Calculated properties

ZnO(0001) (wurtzite, hydroxylated, 5.6 bridging OH/nm²), surface Zn atom (bonded to 4 O; 1.3 Å below the adsorbate-free surface's top heavy atom; one of 3 alike) beside intact adsorbed SiHCl3, adsorbate coverage of 0.92 per nm² / HSE06 ΔSCF on r²SCAN+rVV10 geometries (remark: its lab check passed, but had no case like this; the slab has an unscreened polarization field; the slab's own field lowers the top's lines by roughly 0.2 eV against the substrate's; its calibration, in a metal, may not carry over; at best metastable, as a reacted form is lower; a bond of the surface opens) / Zn 2p3/2 binding energy (referenced to the vacuum level of the adsorbate-free surface, calibrated to one measured line): 1024.77 eV